DFT results

Compound & Symmetry & Case & Theory & Remark & Formation energy E_f [eV] \\
\hline
Ti4CuAl & #123 & neutral Cu-on-Ti antisite defect (next to 4 Al and 8 Ti), 24-atom cell, chemical potentials of the pure elements & vdW-DF & doubtful: it includes the strain energy of another functional's geometry & 0.25 \\
D019 TiAl3 & - & neutral Al-on-Ti antisite defect, supercell of 48 atoms, under titanium-rich conditions & HSE & doubtful: it includes the strain energy of another functional's geometry & 2.07 \\
K3Cu3P2 & #166 & neutral Cu-on-P antisite defect, 32-atom cell, chemical potentials of the pure elements & HSE & doubtful: it includes the strain energy of another functional's geometry & 3.70 \\
Mg2Si & P4/nmm & neutral Si vacancy, 24-atom cell, Mg-rich & vdW-DF & doubtful: it includes the strain energy of another functional's geometry & 0.87 \\
Sc3Rh7P4 & #12 & neutral Sc vacancy (14-fold site), 28-atom cell, chemical potentials of the pure elements & GAM & doubtful: it includes the strain energy of another functional's geometry & 3.04 \\
Ga4Al2P3Sb3 & #156 & neutral Ga vacancy (site 2 of 4), 36-atom cell, chemical potentials of the pure elements & r2SCAN+D3(BJ) & doubtful: it includes the strain energy of another functional's geometry & 2.03 \\
La8As3Se5 & #166 & neutral La vacancy (next to 2 As and 4 Se), 32-atom cell, chemical potentials of the pure elements & r2SCAN+SOC & doubtful: it includes the strain energy of another functional's geometry & 2.83 \\
Ba2Pd3AuSn4 & #115 & neutral Sn vacancy (site 2 of 3), 30-atom cell, chemical potentials of the pure elements & HSE & doubtful: it includes the strain energy of another functional's geometry & 1.75 \\
InGa3AlP5 & #1 & neutral Al-on-Ga antisite defect (site 2 of 3), 40-atom cell, chemical potentials of the pure elements & r2SCAN+SOC & doubtful: it includes the strain energy of another functional's geometry & -0.45 \\
KGeF2Cl & #11 & neutral K interstitial, 40-atom cell, chemical potentials of the pure elements & DFT-LDA & doubtful: it includes the strain energy of another functional's geometry & -0.60 \\
Sn6GeSi5 & #156 & neutral F at an interstitial site, 36-atom cell, chemical potentials of the pure elements & r2SCAN+rVV10 & - & -2.74 \\
La2Pd4Ga3Al & #115 & neutral Pd vacancy (site 3 of 3), 30-atom cell, chemical potentials of the pure elements & MS0 & doubtful: it includes the strain energy of another functional's geometry & 2.54 \\
TiSnS3Se & #156 & neutral Ti vacancy (next to 3 S and 3 Se), 36-atom cell, chemical potentials of the pure elements & r2SCAN+rVV10 & doubtful: it includes the strain energy of another functional's geometry & 5.66 \\
AuInCr4S8 & #216 & neutral Cr interstitial, 28-atom cell, chemical potentials of the pure elements & r2SCAN-L & doubtful: it includes the strain energy of another functional's geometry & 2.28 \\
ZnN2H4Te & P21 & neutral H vacancy (site 4 of 4), 32-atom cell, from the pure elements & GGA-PBEsol & - & 1.90 \\
Sn4PtS10 & #164 & neutral Sn vacancy (site 2 of 2), 45-atom cell, chemical potentials of the pure elements & r²SCAN & doubtful: it includes the strain energy of another functional's geometry & 3.45 \\
RbHg2InTe4 & #23 & neutral Rb interstitial, 32-atom cell, chemical potentials of the pure elements & r²SCAN & doubtful: it includes the strain energy of another functional's geometry & -0.88 \\
Ti3Rh4Au & R-3m & neutral Rh vacancy (14-fold site), 32-atom cell, from the pure elements & r²SCAN & - & 2.05 \\
SnSi6 & #12 & neutral Sn vacancy, supercell of 42 atoms, under tin-rich conditions & HSE & doubtful: it includes the strain energy of another functional's geometry & 3.33 \\
Cs4TeHI & #107 & neutral Cs vacancy (next to 2 H), 35-atom cell, chemical potentials of the pure elements & r2SCAN+D3(BJ)-ATM & doubtful: it includes the strain energy of another functional's geometry & 2.71 \\
InAsS3 & - & neutral As-on-S antisite (next to 2 As and 1 In) in a sheet, 20-atom cell, from the pure elements & SevenNet-0 (machine-learned potential) & - & 0.69 \\
Ta2WN3 & #187 & neutral W vacancy, 24-atom cell, chemical potentials of the pure elements & r²SCAN & - & -0.48 \\
FePd9Ag2 & #123 & neutral Ag vacancy, 24-atom cell, chemical potentials of the pure elements & PET-OMat-S (machine-learned potential) & - & 1.40 \\
Mg3CdZn3O7 & #8 & neutral Mg vacancy (site 3 of 3), 28-atom cell, chemical potentials of the pure elements & HSE & doubtful: it includes the strain energy of another functional's geometry & 9.08 \\
TaNb2Mo3 & #51 & neutral Nb-on-Ta antisite defect, 24-atom cell, chemical potentials of the pure elements & PET-MAD-S 1.6 (machine-learned potential) & - & 0.09 \\
Ta3In & #223 & neutral In-on-Ta antisite defect, supercell of 32 atoms, under tantalum-rich conditions & HSE & doubtful: it includes the strain energy of another functional's geometry & -0.60 \\
ScTi2Pt9 & #123 & neutral H at an interstitial site, 24-atom cell, chemical potentials of the pure elements & LAK & doubtful: it includes the strain energy of another functional's geometry & 0.96 \\
In3PAsSb & Pmm2 & neutral As-on-P antisite (site 2 of 2), 24-atom cell, from the pure elements & TM & - & -0.08 \\
TiPd2Zn3 & #99 & neutral Zn-on-Pd antisite defect (next to 4 Pd, 4 Ti and 6 Zn), 24-atom cell, chemical potentials of the pure elements & r²SCAN & - & 1.11 \\
SbP & P-1 & neutral Sb-on-P antisite, 36-atom cell, P-rich & rVV10 & doubtful: the cells may differ in a second way, such as a distortion that only some of them made, so their differences needn't come from the stated change & 0.21 \\
Rb4Fe2S5 & P-1 & neutral Rb vacancy (next to 6 S), 44-atom cell, from the pure elements & GGA-PBEsol & not the ground state & 2.08 \\
ZrNb2MoS8 & #156 & neutral Mo-on-Nb antisite defect (site 2 of 2), 36-atom cell, chemical potentials of the pure elements & PET-OMat-S (machine-learned potential) & doubtful: it includes the strain energy of another functional's geometry & 0.47 \\